Computed values

| Crystal | Space group | System | Functional | Initial modulus of elasticity [GPa] |
|---|---|---|---|---|
| VAl3 (vanadium trialuminide) | I4/mmm, tetragonal | tI8 D0₂₂, stretched along [001] under uniaxial stress | r2SCAN | 271 |